Computed values

crystal	system	theory	remark	minimum N–H bond length [Å]	largest bonded N–H distance [Å]	minimum N–Si bond length [Å]	largest bonded N–Si distance [Å]	H···N length of the shortest donated hydrogen bond [Å]
β-Si3N4(0001) surface with 6.0 NH2 and 6.0 NH groups per nm²	surface N atom (bonded to 2 H and 2 Si; donating 2 H bonds to N; 1.4 Å below the adsorbate-free surface's top heavy atom) beside the adsorbed product of the step N-H* + MoCl5 → N-MoCl4* + HCl, coverage 0.67 × 10¹⁴ cm⁻²	r2SCAN+rVV10	the product may have lower forms	1.03	1.05	1.82	1.84	1.91